DFT results

1. tantalum vanadium carbide (Ta₂VC₃) [Immm, #71], (010) face, film 4.4 angstroms in thickness: DFT (PBEsol) mean distance to the nearest neighbour 2.091 Å, distance between the film's outermost nuclei 2.381 Å, shortest distance between two atoms 2.063 Å